Computed values

[MACE-MPA-0 (machine-learned potential)] Ba3Sr2SnS6 (C2): formation energy = -1.8 eV per atom